Simulation summary

Q: What does r²SCAN+rVV10 give for SrCN2 (Pnma)?
A: The ρ is 3.16 g/cc, the decomposition energy (negative if stable) is -393 meV per atom and the cohesive energy is 5.82 eV/atom.